DFT results

* RuCoNi2 [Cc], +2.4% uniaxial strain along [100], other dimensions held: PBE density of states within about 0.2 eV of the Fermi energy 1.456 states/eV per atom, spin polarization near the Fermi level -33.70 %, largest single-site spin moment (m_max) 1.669 Bohr magnetons, E_strained − E_unstrained 6.626 meV atom⁻¹, uniaxial tensile stress (negative in compression) 7.649 GPa